Calculated properties

We ran DD-PBE0 on HSE06 geometries on interstitial N next to interstitial N in monoclinic HfO2 (P21/c) (charge +1, spin 1/2, about C1 symmetry, nucleus: Hf with 7 O at 2.04 to 2.52 Å and 2 N at 2.12 to 2.64 Å, 2.12 Å from the atom with the most spin) (remark: this charge is never the stable one; the isotropic part lacks core polarization) and found that its isotropic ¹⁷⁷Hf hyperfine coupling a is 40.5 MHz and its axial ¹⁷⁷Hf hyperfine coupling b (A∥ = a + 2b) is 3.52 MHz.